- ordered Ge0.5Si0.5O2 (space group Cmmm), neutral antisite Ge on the Si sublattice, 24-atom supercell, elemental reference states: PBEsol E_f 2.97 eV
- hafnium tin platinum selenide HfSnPtSe6 (space group P3m1), neutral Hf vacancy, 36-atom supercell, elemental reference states: PBE+D3(BJ) E_f 6.26 eV
- ordered MnTe0.5Se0.5 (space group R-3m), neutral Se vacancy, 28-atom supercell, elemental reference states: PBEsol (remark: doubtful) E_f 2.76 eV
- RhCoAl2 (space group P4/mmm), neutral Rh vacancy, 32-atom cell, from the pure elements: PBE E_f 2.33 eV
- copper selenide Cu3Se2 (space group Cm), neutral O in an interstitial position, in the copper-rich limit, using a cell of 30 atoms: r2SCAN E_f 0.06 eV
- Ga4Se3S (space group P3m1), neutral Ga vacancy (site 1 of 4), 32-atom cell, from the pure elements: PBE+D3(BJ) E_f 2.27 eV
- ordered Na0.5Li0.5Ta0.5Nb0.5O3 (space group R3), neutral Ta vacancy, 40-atom supercell, elemental reference states: PBE (remark: doubtful: it includes the strain energy of another functional's geometry) E_f 16.58 eV
- cassiterite (tin dioxide), neutral Li in an interstitial position, in the oxygen-rich limit, using a cell of 24 atoms: PBEsol E_f -0.92 eV
- calcium aluminum silicide CaAl2Si2 (space group P-3m1), neutral antisite Al on the Ca sublattice, (0001) biaxial strain ε = +1%, 30-atom cell, relative to the pure elements: PBE E_f 2.82 eV
- B3N2P (space group P3m1), neutral B vacancy (next to 4 N), 24-atom supercell, elemental reference states: MACE-MPA-0 (machine-learned potential) E_f 2.64 eV
- ordered Zr0.5Ti0.5Si2 (space group Amm2), neutral Si vacancy (site 3 of 4), 54-atom supercell, elemental reference states: PBE (remark: doubtful: it includes the strain energy of another functional's geometry) E_f 1.25 eV
- Nb2CSn MAX phase, neutral C vacancy, 32-atom supercell, elemental reference states: PBEsol E_f 2.17 eV
- indium gallium arsenide InGa5As6 (space group Pmm2), neutral As vacancy (site 3 of 4), 24-atom supercell, elemental reference states: PBE+D3 (remark: doubtful: it includes the strain energy of another functional's geometry) E_f 2.36 eV
- w-BN (space group P63mc), neutral Li interstitial, under +1.5% of biaxial strain in the (0001) plane, 48-atom cell, B-rich: PBE E_f 7.15 eV
- ordered W0.5Mo0.5Se2 (space group Pmmn), neutral antisite Se on the Mo sublattice, 24-atom supercell, elemental reference states: r²SCAN+rVV10 (remark: doubtful: it includes the strain energy of another functional's geometry) E_f 5.57 eV
- NbWS2Se2 (space group P-6m2), neutral S vacancy, 24-atom cell, from the pure elements: optB88-vdW (remark: doubtful: it includes the strain energy of another functional's geometry) E_f 3.75 eV